DFT results

| Compound | System | Functional | Remark | d_TS(Co-P), breaking bond [Å] | Magnitude of the TS imaginary frequency with the slab atoms held fixed [1/cm] | Transition-state net Bader charge of the adsorbate [e] | Zero-point energy contribution to the forward activation barrier [eV] |
|---|---|---|---|---|---|---|---|
| reaction Co(PF3)* → Co* + PF3* on Co/Si-terminated CoSi(100) precovered with 15.4 Si per nm² | surface cell area 1.17 nm² | rev-vdW-DF2 | the barrier may be too high, as the path starts above the reactants' lowest state; the surface itself rearranges | 2.90 | 76 | -0.61 | -0.04 |